MnZnCu2Te4 (space group P-42m) by r2SCAN meta-GGA (remark: not the ground state) => ρ 6.072 g/cm^3, average distance from each atom to its closest neighbor 2.609 Å, lattice parameter a 5.762 Å, c-axis lattice parameter 6.243 Å, average distance from the Zn site to its 4 nearest neighbors 2.665 Å
cadmium selenide (space group P42/mnm), (100)-plane biaxial strain: +3% by GGA-PBEsol => average in-plane stress (tensile positive) 1.631 GPa
W2Pd2AgAu (space group Imma) by DFT-LDA => D(E) averaged from about 0.4 eV below to about 0.4 eV above E_F 0.460 states/eV per atom
AlGeP (space group P3m1) by PET-OMat-S (machine-learned potential) => shear modulus (VRH average) 46.25 GPa, Hill-averaged Young's modulus 114.3 GPa, C11 141.2 GPa, C12 43.03 GPa, C13 32.44 GPa, C33 152.0 GPa